DFT results

r²SCAN gives Pr3Ag4Sn4(100) (space group Immm, #71) (Pr3Ag4Sn4-terminated, with Pr3Ag4Sn4 beneath) a tensile surface stress averaged over directions of 1.0 N/m.
r²SCAN predicts that CsNb(PO4)2(001) (space group C2/m, #12) (terminated by a half-occupied layer of Cs, with O beneath) has a tensile surface stress averaged over directions of -0.3 N/m.
r²SCAN predicts that ErRh2Si2(101) (space group I4/mmm, #139) (terminated by a half-occupied layer of Er, with Rh beneath) has a tensile surface stress averaged over directions of 0.3 N/m.
r²SCAN predicts that RbSb2(PO4)(SO4)2(001) (space group P-1, #2) (terminated by a half-occupied layer of O, with S, 2 O, a half-occupied layer of O and Rb beneath) has a tensile surface stress averaged over directions of 0.3 N/m.